Calculated properties

Compound	Symmetry	Case	Method	Remark	Result
TaSn4S7Se3	P3m1	neutral S self-interstitial, relative to the pure elements, supercell of 45 atoms	r2SCAN+D3(BJ)	-	E_f 1.50 eV
SrLaAgS2Te	Cmcm	-	r2SCAN+rVV10	doubtful: it includes the strain energy of another functional's geometry	formation energy -1.75 eV/atom
PdAl	-	film, in (110) orientation,, thickness ≈ 10 Å	rMS-RPBEl	-	E_vac − EF 4.50 eV
InGa6As6Sb	Cm	neutral In-on-Ga antisite (site 1 of 6), relative to the pure elements, supercell of 42 atoms	PET-OMat-S (machine-learned potential)	-	E_f 0.49 eV